Calculated properties

When the neutral Sc vacancy (V_Sc) in O3 Sc1 Y1 (#12) (30-atom supercell, elemental reference states) is calculated with GGA-PBE (remark: doubtful: it includes the strain energy of another functional's geometry), the formation energy is 11.58 eV.

When O4 Ti1 V1 (#65) is calculated with GGA-PBEsol, the formation energy is -2.77 eV/atom.

We ran GGA-PBEsol on a Si atom occupying a Ga lattice site (Si_Ga) in Al3 As3 Ga1 P1 (#160) (site fraction 1/4) (remark: doubtful: it includes the strain energy of another functional's geometry) and found that its substitution energy is 1.27 eV.

We ran GGA-PBE on the wurtzite InN(11-20) surface (slab thickness = 9.0 Å) and found that its surface energy is 1.27 J/m2.